At the PET-OMat-S (machine-learned potential) level, Hf2WTiO8 (space group C222) shows a lowest zone-center optical phonon frequency (negative if imaginary) of 100.7 1/cm. At the PET-OMAD-S (machine-learned potential) level, tetragonal Nb$_3$Pd$_2$ (space group I4/mmm) shows a lowest zone-center optical phonon frequency (negative if imaginary) of 87.53 1/cm. According to MACE-MPA-0 (machine-learned potential), Y3Ni2Zn3 (space group P-62m) has a lowest zone-center optical phonon frequency (negative if imaginary) of 71.65 1/cm. At the r²SCAN level, TiSi (space group Cmmm) shows a lowest zone-center optical phonon frequency (negative if imaginary) of 148.9 1/cm.